1. Si(100)-(2×1), with one F on each dimer atom, surface F atom (bonded to Zr of the adsorbate; 0.5 Å above the adsorbate-free surface's top heavy atom) beside reacted ZrCp(NMe2)3 (split into C9H17FN2Zr (with F from the slab, on F) and C2H6N (on Si)), coverage 0.85 per nm²: HSE06 ΔSCF on r2SCAN+rVV10 geometries (remark: its lab check passed, but had no case like this; other products may be lower) core-level F 1s binding energy (from the vacuum level of the adsorbate-free surface, calibrated to one measured line) 689.54 eV
2. fluorinated (1̄11) facet of m-HfO₂ (θ_F = 18.3 nm⁻²), surface F atom (bonded to 2 Hf; 0.3 Å below the adsorbate-free surface's top heavy atom; one of 2 alike) beside intact adsorbed Si(OEt)4, adsorption density 0.76 nm⁻²: PBEsol ΔSCF on r2SCAN+rVV10 geometries (remark: its lab check passed, but had no case like this; the surface is metastable, as it has a lower form; a bond of the surface opens) core-level F 1s binding energy (from the vacuum level of the adsorbate-free surface, calibrated to one measured line) 692.44 eV
3. bare TiN(100), F atom (bonded to C, and to Ti of the surface; one of 2 alike) of intact adsorbed CH2F2, coverage 0.86 per nm²: PBEsol ΔSCF on r2SCAN+rVV10 geometries (remark: its lab check passed, but had no case like this; the hole is probably overscreened in this small cell) core-level F 1s binding energy (from the Fermi level, calibrated to one measured line) 688.76 eV
4. clean α-Al₂O₃(0001), F atom (bonded to C, and to Al of the surface) of intact adsorbed CH2F2, adsorption density 0.73 nm⁻²: PBEsol ΔSCF on r2SCAN+rVV10 geometries (remark: its lab check passed, but had no case like this) core-level F 1s binding energy (from the vacuum level of the adsorbate-free surface, calibrated to one measured line) 693.86 eV
5. hydroxylated (1̄11) surface of monoclinic ZrO₂ with 4.5 bridging OH groups per nm², F atom (bonded to Cl; accepting an H bond from O) of intact adsorbed ClF3, adsorption density 0.75 nm⁻²: HSE06 ΔSCF on r2SCAN+rVV10 geometries (remark: its lab check passed, but had no case like this; at best metastable, as a reacted form is lower; less sure, as electrons probably drifted into a level that the hole pulls down) core-level F 1s binding energy (from the vacuum level of the adsorbate-free surface, calibrated to one measured line) 690.04 eV
6. bare β-Ga2O3(010), F atom (bonded to Mo, and to Ga of the surface; one of 3 alike) of intact adsorbed MoF6, coverage 0.73 per nm²: HSE06 ΔSCF on r2SCAN+rVV10 geometries (remark: its lab check passed, but had no case like this; the surface is metastable, as it has a lower form; partly dissociated, with a bond stretched by over 18%; at best metastable, as a reacted form is lower; a bond of the surface opens) core-level F 1s binding energy (from the vacuum level of the adsorbate-free surface, calibrated to one measured line) 691.00 eV
7. orthorhombic Hf₀.₅Zr₀.₅O₂ capacitor with TiN(111) electrodes and an excess of 5.6 oxygen atoms per nm², added F atom (bonded to 6 Ti at 2.19 to 2.45 Å; 1.0 Å into the electrode from the electrode's outer plane that the polarization points towards) at F on N's site (1.0 Å into the electrode from the electrode's outer plane that the polarization points towards) in a stack: PBEsol ΔSCF on r2SCAN geometries (remark: atoms' shifts narrowly missed their lab check; one small model of the interface; the oxide has a head-to-head domain wall) core-level F 1s binding energy (from the Fermi level, calibrated to one measured line) 686.85 eV
8. clean In₀.₅Ga₀.₅As(110), F atom (bonded to Ga of the surface) of reacted XeF2 (split into Xe (with no bond to the surface), F (on Ga) and F (on As)), adsorption density 0.69 nm⁻²: HSE06 ΔSCF on r2SCAN+rVV10 geometries (remark: its lab check passed, but had no case like this; the alloy is an ordered stand-in; other products may be lower) core-level F 1s binding energy (from the vacuum level of the adsorbate-free surface, calibrated to one measured line) 687.94 eV
9. amorphous SiO2 with 4.1 OH per nm², F atom (bonded to Si of the surface) of adsorbed atomic F, coverage 0.69 per nm²: r2SCAN ΔSCF on r2SCAN+rVV10 geometries (remark: its lab check passed, but had no case like this; one small patch, and a learned potential made the glass; the surface is metastable, as it has a lower form; a bond of the surface opens) core-level F 1s binding energy (from the vacuum level of the adsorbate-free surface, calibrated to one measured line) 693.00 eV
10. clean anatase-TiO₂(101) slab, F atom (in C4F6; bonded to C; F-C 1.30 Å) of reacted hexafluorobutadiene (rearranged), adsorption density 0.86 nm⁻²: HSE06 ΔSCF on r2SCAN+rVV10 geometries (remark: its lab check passed, but had no case like this; other products may be lower) core-level F 1s binding energy (from the vacuum level of the adsorbate-free surface, calibrated to one measured line) 694.45 eV
11. bare β-Si3N4(0001), F atom (bonded to Si of the surface; one of 2 alike) of reacted XeF2 (split into Xe (on Si) and 2 × F (on Si)), coverage 0.67 per nm²: PBEsol ΔSCF on r2SCAN+rVV10 geometries (remark: its lab check passed, but had no case like this; the surface is metastable, as it has a lower form; other products may be lower) core-level F 1s binding energy (from the vacuum level of the adsorbate-free surface, calibrated to one measured line) 690.96 eV
12. AlN(0001) slab with three F adatoms per four first-layer Al atoms, surface F atom (bonded to Al; 0.1 Å below the adsorbate-free surface's top heavy atom; one of 2 alike) beside intact adsorbed HF, adsorption density 1.00 nm⁻²: HSE06 ΔSCF on r2SCAN+rVV10 geometries (remark: its lab check passed, but had no case like this; the slab has an unscreened polarization field; partly dissociated, with a bond stretched by over 18%; the slab's own field lowers the top's lines by roughly 0.55 eV against the substrate's; a bond of the surface opens) core-level F 1s binding energy (from the vacuum level of the adsorbate-free surface, calibrated to one measured line) 690.53 eV
13. bare Pt(111), F atom (bonded to Pt of the surface) of the adsorbed product of the step MoF6 → MoF5* + F*, coverage 0.94 per nm²: r2SCAN ΔSCF on r2SCAN+rVV10 geometries (remark: its lab check passed, but had no case like this; the program warned about the relaxation's electronic state; the product may have lower forms) core-level F 1s binding energy (from the Fermi level, calibrated to one measured line) 681.30 eV
14. SiO₂ on the (0001) and (000-1) surfaces of 4H-SiC, added F atom (bonded to 2 Si at 1.69 to 1.84 Å with an angle of 167°; 1.0 Å into the amorphous SiO2 from the interface at the Si face (0001) of 4H-SiC) at an O vacancy with added F (charge +1; 0.9 Å into the amorphous SiO2 from the interface at the Si face (0001) of 4H-SiC) in a stack: HSE06 ΔSCF (remark: atoms' shifts narrowly missed their lab check; one small model of the interface) core-level F 1s binding energy (from the valence band maximum of 4H-SiC, calibrated to one measured line) 687.43 eV
15. bare h-La₂O₃(0001), F atom (bonded to 3 La of the surface) of reacted ClF3 (split into ClF (on La) and 2 × F (on La)), adsorption density 0.83 nm⁻²: PBEsol ΔSCF on r2SCAN+rVV10 geometries (remark: its lab check passed, but had no case like this; other products may be lower; a little less sure, as it converged slowly) core-level F 1s binding energy (from the vacuum level of the adsorbate-free surface, calibrated to one measured line) 688.17 eV
16. clean Al(111), F atom (bonded to Al of the surface; one of 2 alike) of reacted XeF2 (split into Xe (with no bond to the surface) and 2 × F (on Al)), adsorption density 0.91 nm⁻²: r2SCAN ΔSCF on r2SCAN+rVV10 geometries (remark: its lab check passed, but had no case like this; other products may be lower) core-level F 1s binding energy (from the Fermi level, calibrated to one measured line) 683.82 eV
17. clean GaN(101̄0), F atom (in F5W; bonded to W; F-W 1.83 Å; one of 3 alike) of the adsorbed product of the step WF6 → WF5* + F*, adsorption density 1.01 nm⁻²: r2SCAN ΔSCF on r2SCAN+rVV10 geometries (remark: its lab check passed, but had no case like this; the product may have lower forms; less sure, as electrons probably drifted into a level that the hole pulls down) core-level F 1s binding energy (from the vacuum level of the adsorbate-free surface, calibrated to one measured line) 690.46 eV
18. Al₂O₃ on a 4H-SiC(0001) substrate, added F atom (bonded to 1 C at 1.48 Å and 1 Al at 2.15 Å with an angle of 112°; 0.4 Å into the amorphous Al2O3 from the interface at the C face (000-1) of 4H-SiC) at a C dangling bond (backed by three Si) with added F (charge 0; 0.4 Å into the 4H-SiC from the interface at the C face (000-1) of 4H-SiC) in a stack: r2SCAN ΔSCF on HSE06 geometries (remark: atoms' shifts narrowly missed their lab check; one small model of the interface; includes a wider rearrangement of the stack) core-level F 1s binding energy (from the valence band maximum of 4H-SiC, calibrated to one measured line) 685.77 eV
19. fluorinated wurtzite ZnO(101̄0) with 11.9 F per nm², F atom (bonded to Mo; one of 3 alike) of intact adsorbed MoF6, adsorption density 0.75 nm⁻²: PBEsol ΔSCF on r2SCAN+rVV10 geometries (remark: its lab check passed, but had no case like this; the surface is metastable, as it has a lower form; partly dissociated, with a bond stretched by over 18%; at best metastable, as a reacted form is lower; a bond of the surface opens; less sure, as electrons probably drifted into a level that the hole pulls down) core-level F 1s binding energy (from the vacuum level of the adsorbate-free surface, calibrated to one measured line) 691.47 eV